O-vacancy–F complex near the SiO2/Si0.75Ge0.25(110) interface (Si0.75Ge0.25 strained to Si), z = 0.3 Å into amorphous SiO2, with z = 0 at interface 1; r2SCAN (remark: one site in one model; a metastable level in HSE06; the same calculation in HSE06 missed its lab check); (+1/0) charge transition level above the VBM of Si0.75Ge0.25: 0.37 eV; (0/-1) charge transition level above the VBM of Si0.75Ge0.25: 0.40 eV